{"formula": "LaIrSiO", "sg": "P4/nmm", "xc": "LAK", "formation energy [eV/atom]": -2.04}
{"formula": "La₃ZnIn₂", "sg": "P4/mmm", "xc": "WC", "formation energy [eV/atom]": -0.43}
{"formula": "CuAu-I-type PtMn", "case": "(110) in-plane biaxial strain of +2.25%", "xc": "LDA (VWN)", "mean density of states in a window of roughly ±0.4 eV centred on E_F [states/eV per atom]": 0.625, "maximum local spin moment [μ_B]": 3.598, "lab value": "unstrained PtMn (tetragonal, P4/mmm): ordered moment 4.3 μB (for Mn, 290 K)"}
{"formula": "RbRhS2", "sg": "R-3m", "xc": "DFT-PBEsol", "remark": "doubtful: two programs disagree under PBEsol", "formation energy [eV/atom]": -0.82}
{"formula": "NaGaSiO₄", "sg": "I4̄", "xc": "DFT-PBEsol", "static dielectric constant ε_0": 6.1}
{"formula": "Zr₃Pd₄Bi₂As₂", "sg": "I4̄2m", "xc": "DFT-HSE06", "calculated energy band gap [eV]": 0.56}
{"formula": "Y₂AgGe", "sg": "Amm2", "xc": "WC", "mean density of states in a window of roughly ±0.2 eV centred on E_F [states/eV per atom]": 0.725, "average Fermi velocity [10⁵ m/s]": 2.681}
{"formula": "MoTa2W3", "sg": "Cmm2", "xc": "PET-OMAD-S (machine-learned potential)", "G_H [GPa]": 82.00, "E_VRH [GPa]": 221.1, "VRH Poisson's ratio": 0.348, "longitudinal acoustic velocity (polycrystalline average) [km s⁻¹]": 4.525, "transverse acoustic velocity v_T in polycrystalline form [km s⁻¹]": 2.183, "Debye temperature (elastic) [K]": 288.5}
{"formula": "BiGaO₂S", "sg": "P4mm", "xc": "DFT-HSE06", "calculated lowest direct band-gap energy E_dir [eV]": 3.418, "directional harmonic mean hole mass ⟨1/m_h*⟩⁻¹ [mₑ]": 0.686}
{"formula": "BiSb₃Se₆", "sg": "Pm", "xc": "r2SCAN+D3(BJ)", "V/N [A^3/atom]": 27.8}
{"formula": "tungsten dioxide", "sg": "Fm3̄m", "case": "under biaxial strain of +1% in the (001) plane, other dimensions fixed", "xc": "DFT-PBEsol", "lowest zone-center optical phonon frequency (negative if imaginary) [cm^-1]": -200.6}
{"formula": "Ta₃Ru", "sg": "Immm", "xc": "DFT-r2SCAN", "density [g/cm³]": 15.95, "mean distance to the closest neighbouring atom [Å]": 2.770, "a [Å]": 3.196, "lattice constant b [Å]": 4.535, "lattice constant c [Å]": 9.250, "average of the 8 shortest interatomic distances from the Ta site [Å]": 2.800}
{"formula": "zinc-blende beryllium selenide", "case": "(111) in-plane biaxial strain of +2.4%", "xc": "GW (G0W0 from HSE06)", "calculated lowest direct band-gap energy E_dir [eV]": 5.605, "lab value": "unstrained BeSe (zincblende, F-43m): smallest direct gap 5.5 eV (direct gap at zone centre)"}
{"formula": "PdF4", "sg": "Fdd2", "case": "+0.8% biaxial strain in the (001) plane", "xc": "DFT (LDA)", "calculated lowest direct band-gap energy E_dir [eV]": 0.834}
{"formula": "ordered SnS₁.₅Te₀.₅", "sg": "P3̄m1", "case": "(0001) in-plane biaxial strain of +0.5%", "xc": "SevenNet-0+D3(BJ) (machine-learned potential)", "energy relative to the unstrained structure [meV/atom]": 0.366, "average in-plane normal stress (+ tensile, − compressive) [GPa]": 0.489}
{"formula": "LuCuGe", "sg": "P6₃/mmc", "xc": "PET-OMAD-S (machine-learned potential)", "formation energy [eV/atom]": -0.64}